{"formula": "Mg₂BiN", "sg": "R3̄m", "xc": "r²SCAN+rVV10", "bulk elastic modulus [GPa]": 78}
{"formula": "Mg₂RuO₄", "sg": "P4₁22", "xc": "Slack's formula on r²SCAN's elastic constants", "κL (Slack, 300 K) [W m⁻¹ K⁻¹]": 3.8}
{"formula": "BaCaMgP₂", "sg": "Cmc2₁", "xc": "r²SCAN+rVV10", "shear modulus μ [GPa]": 33, "elastic modulus [GPa]": 80}
{"formula": "tetragonal Sr₂NiWO₆", "case": "start: r²SCAN", "xc": "spin-polarised G0W0@r²SCAN", "energy of the lowest unoccupied d state above the CBM (G0W0 from r2SCAN) [eV]": 0.00}